Within hybrid DFT (HSE06), Ti$_3$Zn$_2$Al [Cmmm] is found to have a mean atomic volume of 15.6 Å3/atom.

Within r²SCAN+D4, La$_4$O [Pm$\bar{3}$m] ((110) in-plane biaxial strain of -2.4%) is found to have a mean atomic volume of 26.9 Å3/atom.